At the optB88-vdW level, SnZnK$_2$SeTe$_3$ [Cm] shows a density of states N(E) averaged over approximately E$_F$ ± 0.2 eV of 0.121 states/eV per atom.
According to HISS, VPd7 [Fm-3m] has a density of states N(E) averaged over approximately E$_F$ ± 0.2 eV of 0.455 states/eV per atom, a spin polarization near the Fermi level of 64.92 % and a highest spin moment of any atom of 2.603 μ_B.
According to HSE06, Ni$_2$NbSi$_2$ [I4/mmm] has a density of states N(E) averaged over approximately E$_F$ ± 0.2 eV of 0.289 states/eV per atom, a Hill shear modulus of 96.07 GPa, a Young's modulus (Voigt–Reuss–Hill average) of 250.4 GPa, a c$_{11}$ of 301.0 GPa, a c$_{12}$ of 160.1 GPa and a c$_{13}$ of 162.9 GPa.
At the r²SCAN level, InAg$_4$Au [P3m1] (remark: doubtful) shows a density of states N(E) averaged over approximately E$_F$ ± 0.2 eV of 0.253 states/eV per atom.